r2SCAN+rVV10 gives Ca2SiTe4 (No. 62) a hole mass (along b) of 0.66 m_e, a hole mass (along a) of 1.2 m_e and a hole mass (along c) of 3.0 m_e.

r2SCAN gives CuGa3P2Se2 (No. 115) a hole mass (in the ab plane) of 0.57 m_e and a hole mass (along c) of 1.2 m_e.

r2SCAN gives α-Al4SiC4 a hole mass (in the ab plane) of 1.7 m_e and a hole mass (along c) of 21 m_e.

r2SCAN predicts that Cu3VTeS3 (No. 160) has a hole mass (in the ab plane) of 0.77 m_e and a hole mass (along c) of 0.69 m_e.

r2SCAN+rVV10 predicts that BaMgHgCl6 (P312) has a hole mass (in the ab plane) of 4.2 m_e and a hole mass (along c) of 6.4 m_e.

r2SCAN+rVV10 predicts that K3SnGe2Br9 (P-3m1) has a hole mass (in the ab plane) of 0.052 m_e and a hole mass (along c) of 0.051 m_e.

r2SCAN gives KTlHgF6 (No. 149) a hole mass (in the ab plane) of 12 m_e and a hole mass (along c) of 31 m_e.

r2SCAN gives SrSnSiS4 (P21/m) a hole mass (along b) of 0.65 m_e, a hole mass (at 13° from [101]) of 0.97 m_e and a hole mass (at 2° from [10−1]) of 1.8 m_e.

r2SCAN+rVV10 gives NaInSn2Br6 (No. 1) a hole mass (at 21° from [1−10]) of 1.8 m_e, a hole mass (at 12° from [110]) of 2.2 m_e and a hole mass (at 19° from the normal to the ab plane) of 4.7 m_e.

r2SCAN gives Na2LaYO4 (No. 10) a hole mass (at 5° from c) of 0.87 m_e, a hole mass (along b) of 2.0 m_e and a hole mass (at 5° from the normal to the bc plane) of 5.5 m_e.

r2SCAN+rVV10 predicts that Rb2CaI2Br2 (No. 139) has a hole mass (in the ab plane) of 3.4 m_e and a hole mass (along c) of 1.6 m_e.

r2SCAN gives CaMgTaN3 (No. 11) a hole mass (at 5° from c) of 0.62 m_e, a hole mass (along b) of 0.88 m_e and a hole mass (at 5° from the normal to the bc plane) of 2.4 m_e.